Simulation summary

[rev-vdW-DF2] loss of one I from SiI2OC(CH3)(CHC(CH3)(O))* to form SiIOC(CH3)(CHC(CH3)(O))* and I* on Si-terminated CoSi2(111): dTS(Si-I), breaking bond = 2.83 Å, imaginary frequency of the transition state (magnitude, rigid slab) = 17 cm^-1, net Bader charge of the adsorbate at the transition state = -1.37 e, zero-point energy contribution to the forward activation barrier = 0.00 eV
[DFT (PBEsol)] Rh in Fm-3m, step along [011] on the (100) surface, unreconstructed, one layer high, from the vicinal (3 -1 1) surface with terraces 4.0 Å wide, for the Rh atom with 7 neighbours within 3.20 Å: displacement Δz from the ideal bulk site along the outward normal of the vicinal surface = -0.14 Å, average bond length change relative to bulk = -2.2 %, centre of gravity of the occupied d states referenced to the Fermi energy = -2.36 eV
[LAK on r2SCAN geometries] amorphous In-Ga-Zn-O (In:Ga:Zn = 5:1:3), O atom (bonded to 2 In, 1 Ga and 1 Zn at 1.90 to 2.35 Å), defect-free, quenched sample 4 (remark: such values missed their lab check; a learned potential made the glass): NQCC C_Q for ¹⁷O = 2.46 MHz
[r2SCAN+rVV10//rev-vdW-DF2] dissociation of adsorbed CH3CCH3 into adsorbed CH3CCH2 and H on Si/Ti-terminated C54 TiSi2(131) (a < b < c setting) (remark: not checked against measurements): reaction energy with each species adsorbed separately = 0.09 eV
[LAK on r2SCAN geometries] amorphous ternary oxide containing indium and gallium in a mole ratio of 3 to 1, O atom (bonded to 3 In and 1 Ga; to 2 In and 1 Ga without the defect; 2.82 Å from the defect) at interstitial H (charge +1; as a hydroxyl; nearest metals In at 2.5 Å, In at 2.7 Å, In at 2.7 Å, Ga at 2.8 Å and Ga at 2.9 Å) (remark: such values missed their lab check; a learned potential made the glass; includes a lasting rearrangement of the glass): NQCC C_Q for ¹⁷O = 2.62 MHz
[HSE06 on r2SCAN geometries] divanadium nitride in #162, vacancy-mediated migration of W, on V's site, paired with a vacancy of V (remark: not checked against measurements; a lower path may be missing; a hybrid on so coarse a k-mesh is unreliable in a metal; activation energies built on it missed their lab check): migration barrier in all three dimensions = 1.53 eV
[detailed balance with unit sticking on rev-vdW-DF2] SiHI3 on Si-terminated NiSi2(111) (remark: this method missed its lab check on binding energies): log10(k_des/s⁻¹) at 200 °C = 10.7, log10(k_des/s⁻¹) at 300 °C = 11.7, log10(k_des/s⁻¹) at 400 °C = 12.5
[CCSD(T)//ωB97X-D3(BJ)] gas-phase ion-pair dissociation e⁻ + SiOF → SiO⁺ + F⁻ + e⁻ (remark: not checked against measurements): thermodynamic threshold energy at 0 K = 11.76 eV
[r2SCAN molecular dynamics] clean (100) surface of tungsten, one impact of a neutral 15 eV He atom, incident along the normal, on a line that passes 1.87 Å from W at the top and 0.60 Å from W 1.5 Å below the top, slab at 0 K (remark: not checked against measurements; one trajectory, not a mean): exit angle of the scattered He from the surface normal = 29 deg, θ_scat of reflected He (measured from the incident direction) = 151 deg
[transition-state theory on HSE06-D3(BJ)//r2SCAN+rVV10] amorphous SiO2 surface bearing 4.1 OH groups per nm², reaction [C2H2N3]* + Mo(CO)6 → [C2H2N3]Mo(CO)5* + CO at a full inhibitor layer of 1,2,4-triazole (bound by triazole + OH* → C2H2N3* + H2O; 3.4 per nm²), less one molecule per cell,, 1.45 nm² cell, gas at 10 Pa (remark: not checked against measurements; from a constrained structure, not a true saddle; one patch of a glass that a learned potential made; the slab has a lower form; with estimated vibrations): common logarithm of the net per-site reaction rate in s⁻¹ at 150 °C, competition from other reactions ignored = -10.0, common logarithm of the net per-site reaction rate in s⁻¹ at 250 °C, competition from other reactions ignored = -8.2, common logarithm of the net per-site reaction rate in s⁻¹ at 350 °C, competition from other reactions ignored = -6.9
[HSE06 on r2SCAN+rVV10 geometries] polar orthorhombic (Pca21) Hf0.5Zr0.5O2 with Gd on 6.25% of the cation sites and compensating vacancies on 1.56% of the O sites, clamped to the polar phase's (111) plane at 0% biaxial strain, in its own lowest orientation, one quasi-random Hf15Zr15Gd2O63 cell (remark: not checked against measurements; 4f levels left out): calculated band gap (counting any defect levels) = 4.87 eV
[r2SCAN on HSE06 geometries] monoclinic hafnium oxide, H interstitial next to a substitutional Ti impurity at the Hf site (H_i–Ti_Hf), charge 0, spin 1/2, about C1 symmetry: total spin population on the H atoms = 0.01 electrons, total spin population on the Hf atoms = 0.03 electrons, total spin population on the O atoms = 0.08 electrons, total spin population on the Ti atoms = 0.88 electrons
[r2SCAN+rVV10] w-Al0.67Sc0.33N with 12.5% Ti and 4.17% compensating vacancies on the cation sublattice, stress-free, one quasi-random Al24Sc16Ti6N48 cell (remark: not checked against measurements): lattice constant a = 3.345 Å, cell length c = 4.781 Å
[rev-vdW-DF2] atomic Cl overlayer on Si-terminated RhSi(011) in the MnP structure, with axes b < a < c, 1.58 nm² cell (remark: not checked against measurements; the surface itself rearranges; at best metastable in rev-vdW-DF2; may be far too high, as forms that rebuild the surface were set aside): average formation energy per adsorbate with respect to Cl2 gas, 10.7 adsorbates/nm² = -1.64 eV, average formation energy per adsorbate with respect to Cl2 gas, 11.4 adsorbates/nm² = -1.45 eV
[ωB97X-D3(BJ)] gaseous InMe2(NHtBu)⁺, doublet, cation of: (tert-butylamido)dimethylindium: Hirshfeld charge on In = 0.72 e, Hirshfeld fragment charge per coordinated methyl group = -0.06 e, Hirshfeld charge on the tert-butylamido ligand = 0.41 e, Hirshfeld spin population ρ_spin(In) = 0.02, Hirshfeld spin on each CH₃ ligand = 0.01, Hirshfeld spin population on the tert-butylamido ligand = 0.96
[r2SCAN+rVV10//rev-vdW-DF2] the reaction TaNI2* → TaNI* + I* on N-terminated ε-TaN(10-11) (remark: the same calculation in rev-vdW-DF2 missed its lab check; an earlier saddle may be higher): ETS − EIS, with the adsorbed reactant as initial state = 0.08 eV